| Crystal | Symmetry | System | Functional | Remark | Result |
|---|---|---|---|---|---|
| polar orthorhombic (Pca21) Hf₀.₅Zr₀.₅O₂ with Mg on 6.25% of the cation sites and Ta on 12.5% of the cation sites | - | stress-free, one quasi-random Hf13Zr13Ta4Mg2O64 cell, uniform polarization reversal with oxygen crossing the cation planes, through Pbcm | DFT-r2SCAN | the same calculation in r2SCAN+rVV10 missed its lab check; real films switch at far lower fields | intrinsic coercive field from the path's steepest slope (forward) 16.6 MV/cm; intrinsic coercive field from the path's steepest slope (backward) 18.3 MV/cm |
| substitutional chlorine impurity (Cl_O) in amorphous InGaZnO₄ | - | at an O site originally bonded to Ga at 1.86 Å, Zn at 1.97 Å, In at 2.21 Å, Fermi level at the conduction band minimum, against ½Cl2 and ½O2 | DD-PBE0 | a learned potential made the glass; not checked against measurements; one site in one model; includes a lasting rearrangement of the glass | formation energy (charge +1) 2.33 eV |
| cubic Zn₃MgSe₄ | P-43m | substitutional P on the Se site (P_Se), an ordered alloy | DFT-HSE06 | not checked against measurements | emission width at 300 K (electron capture at charge 0) 0.39 eV |
| Ir(EtCp)(chd) adsorbed on Ir(111) precovered with 3.7 NH per nm² | - | 1.61 nm² cell, chd: 1,3-cyclohexadiene | rev-vdW-DF2 | this method missed its lab check on clean surfaces; the layer has a lower arrangement that the search missed; the search may have missed a lower arrangement of the layer; it binds differently on the clean surface | change in adsorption energy from the clean surface (positive if weaker) 0.35 eV |
| cubic Al₃InP₄ | P-43m | substitutional Rh on the Al site (Rh_Al), an ordered alloy | DD-RSH-CAM | less sure for a partly filled d or f shell | transition level above valence band (+1/0) 0.74 eV; transition level below conduction band (+1/0) 1.81 eV; transition level above valence band (0/-1) 1.35 eV; transition level below conduction band (0/-1) 1.20 eV; transition level above valence band (-1/-2) 2.16 eV; transition level below conduction band (-1/-2) 0.39 eV |
| Ga₂O₃ bulk phase | C2/m | etch reaction 1/2 Ga2O3(s) + 3 HCl(g) + N2H4(g) → GaCl3(N2H4)(g) + 1.5 H2O(g) | r²SCAN+rVV10 | - | overall reaction energy per atom removed -1.52 eV |
| a-HfO₂/a-Al₂O₃ stack | - | Al atom (bonded to 3 O at 1.78 to 1.89 Å and 1 Hf at 3.10 Å; 1.4 Å from the defect's centre; at the interface) at an O vacancy (charge 0; 0.1 Å into the amorphous Al2O3 from the interface) in a stack | DFT-HSE06 | one small model of the interface; a lower structure may be missing | intrinsic-atomic-orbital (IAO) charge of Al (ground state) 0.71 e |
| hexagonal silicon (Si) | P6₃/mmc | hexagonal-diamond structure, in shear on (0001) along [2-1-10], other stresses relaxed | DFT-r2SCAN | - | volume change (at 21% shear strain) -1.3 %; volume change (at 24.5% shear strain) -2.0 %; volume change (at 28% shear strain) -2.7 %; volume change (at 31.5% shear strain) -3.6 % |
| reaction Ru(CH2CHCH2)2(cod)* → Ru(CH2CHCH2)(CH2CCH2)(cod)* + H* on Ru(0001) precovered with 1.9 CH2CHCH2 per nm² | - | 1.59 nm² cell, cod: 1,5-cyclooctadiene | optB88-vdW//rev-vdW-DF2 | the same calculation in rev-vdW-DF2 missed its lab check on clean surfaces' barriers; it binds differently on the clean surface | energy of the transition state less that on the clean surface, both relative to the gas 0.41 eV |
| nickel-containing Σ = 5 (001) twist boundary in face-centred cubic Rh | - | substituting for Rh, 1.38 solute atoms per nm² | DFT-r2SCAN | the functionals differ on the solute's moment | magnetic moment of the Ni solute 0.70 μB |
| amorphous In-Ga oxide (In:Ga = 2:1) | - | In atom (with a share of the trapped electrons; neighbours O at 2.12, 2.20 and 2.26 Å; nearest metal Ga at 2.88 Å; 1.81 Å from the defect) at an O vacancy (charge 0; the missing O was bonded to 2 In and 2 Ga; nearest metals In at 1.8 Å, Ga at 1.8 Å, In at 2.1 Å, Ga at 2.3 Å and Ga at 3.7 Å) | DFT-r2SCAN | a learned potential made the glass | gain of s electrons in the atom's sphere (relative to the same atom without the defect) 0.19 |
| polar orthorhombic (Pca21) HfO₂ with Sr on 6.25% of the cation sites and Mo on 6.25% of the cation sites | - | stress-free, one quasi-random Hf28Sr2Mo2O64 cell, single domain, axis 1 the long one and 3 along the polarization as counted from fluorite | r²SCAN+rVV10 | not checked against measurements | elastic constant C44 86 GPa; elastic constant C55 80 GPa; elastic constant C66 118 GPa |
| Ni(111) with 1.2×10¹⁴ Cl/cm² on its terrace | - | etch step *NiCl + *Cl → NiCl2(g) (the Ni is an adatom, and takes Cl from the terrace), 0.83 nm² cell | RPBE//r²SCAN+rVV10 | not checked against measurements; a higher saddle may lie on the way | activation barrier 0.16 eV; reverse barrier (from the adsorbed products) 0.37 eV |
| a C dangling bond (backed by three Si) with added Cl near the interface of Al2O3 on 4H-SiC(0001) | - | 1.0 Å into the 4H-SiC from interface 2, the C face, (000-1), of 4H-SiC against Al2O3 | DFT-HSE06 | one site in one model; the site was built around H, so may be tight; a lower structure may be missing; includes a wider rearrangement of the stack; involves a charge that breaks a bond of the interface's own; not checked against measurements | binding energy (positive if bound) relative to a free Cl atom (Fermi level at mid-gap of 4H-SiC) 3.37 eV |
| non-crystalline In-Zn oxide of metal composition In:Zn = 1:5 | - | Zn atom (with a share of the trapped electrons; neighbours O at 1.96, 2.03 and 2.24 Å; nearest metal Zn at 2.52 Å; 1.94 Å from the defect) at an O vacancy holding one H (charge -1; as H on metal; the missing O was bonded to 1 In and 3 Zn; nearest metals Zn at 1.7 Å, Zn at 1.9 Å, In at 2.1 Å, Zn at 2.6 Å and Zn at 2.9 Å) | DFT-r2SCAN | such values missed their lab check; a learned potential made the glass; it may ionize in a larger cell; metals trap two of the electrons, and in HSE06 such forms are almost never as stable as charge +1 | quadrupole coupling C_Q of ⁶⁷Zn 18.2 MHz; field-gradient asymmetry η 0.55 |
| orthorhombic Nb₃B₄ | Immm | - | DFT-r2SCAN | not checked against measurements | share of the Fermi surface area (open sheets) 81 %; share of the Fermi surface area (closed electron pockets) 20 % |